Computed values

SrGeSb2O8 (C2/m) by MACE-MPA-0 (machine-learned potential) → lowest optical phonon at the zone centre (negative if imaginary) -60.92 cm⁻¹
Sc2Ni3MnGe4 (P-4m2) by MACE-MPA-0 (machine-learned potential) → lowest optical phonon at the zone centre (negative if imaginary) 62.88 cm⁻¹
Ni7Si (P-6m2) by GGA-PBEsol → lowest optical phonon at the zone centre (negative if imaginary) 94.85 cm⁻¹
ZnSnP14 (Pnma), [010] axis strained uniaxially by -1.5% by GGA-PBEsol → lowest optical phonon at the zone centre (negative if imaginary) 33.54 cm⁻¹
ZrCo5 (P6/mmm) by HSE (remark: doubtful: the run may have ended in a false, metastable or unconverged electronic or spin state) → lowest optical phonon at the zone centre (negative if imaginary) -544.3 cm⁻¹
In4Al2SbAs5 (P3m1) by PET-OMat-S+D3(BJ) (machine-learned potential) → lowest optical phonon at the zone centre (negative if imaginary) 24.10 cm⁻¹
TiPSe (Immm) by PET-OMat-S (machine-learned potential) → lowest optical phonon at the zone centre (negative if imaginary) 129.8 cm⁻¹
CsKCa2P2 (P4mm) by PET-OMat-S (machine-learned potential) → lowest optical phonon at the zone centre (negative if imaginary) 46.88 cm⁻¹
AgHg2LaBi2 (P-3m1) by MACE-MPA-0 (machine-learned potential) → lowest optical phonon at the zone centre (negative if imaginary) 28.09 cm⁻¹
Cd2Be4Se3Te3 (P3m1) by GGA-PBEsol → lowest optical phonon at the zone centre (negative if imaginary) 24.70 cm⁻¹
Ag3Rh3Ni6Al4 (Cm) by r²SCAN → lowest optical phonon at the zone centre (negative if imaginary) 76.63 cm⁻¹
FePtNi3 (Imm2) by EAM (force field) → lowest optical phonon at the zone centre (negative if imaginary) 65.30 cm⁻¹
CsRbBrI (P4/mmm) by r²SCAN+D4 → lowest optical phonon at the zone centre (negative if imaginary) 26.11 cm⁻¹
Hf2TaWS8 (P3m1) by rVV10 → lowest optical phonon at the zone centre (negative if imaginary) 18.33 cm⁻¹
Na3CaYSe4 (P-43m) by PET-OMat-S (machine-learned potential) → lowest optical phonon at the zone centre (negative if imaginary) 43.16 cm⁻¹
Ru7Pt (Fmm2) by PET-MAD-S 1.6 (machine-learned potential) → lowest optical phonon at the zone centre (negative if imaginary) 94.76 cm⁻¹
Ag2Cu3CoSn2 (Pm) by PET-OMat-S (machine-learned potential) → lowest optical phonon at the zone centre (negative if imaginary) 68.41 cm⁻¹
C14H16N2O6 (P-1) by PET-MAD-S 1.6+D3(BJ) (machine-learned potential) → lowest optical phonon at the zone centre (negative if imaginary) 47.89 cm⁻¹
V5MnOs4 (P4/mmm) by MACE-MPA-0 (machine-learned potential) → lowest optical phonon at the zone centre (negative if imaginary) 56.05 cm⁻¹
Ga4Al3As7 (C2), C2-type order, 62% pairs of dissimilar atoms by SevenNet-0+D3(BJ) (machine-learned potential) → lowest optical phonon at the zone centre (negative if imaginary) 73.20 cm⁻¹
InAlS3 (P63/mmc), biaxially strained by +1% in the (10-10) plane by GGA-PBEsol → lowest optical phonon at the zone centre (negative if imaginary) -66.55 cm⁻¹
CsNaCd2Sb2 (P-3m1) by GGA-PBEsol → lowest optical phonon at the zone centre (negative if imaginary) 44.68 cm⁻¹
Y2AsSb (P3m1) by MACE-MPA-0 (machine-learned potential) → lowest optical phonon at the zone centre (negative if imaginary) 61.63 cm⁻¹
C20H10N2 (P-1), at 2 GPa by rVV10 → lowest optical phonon at the zone centre (negative if imaginary) 53.21 cm⁻¹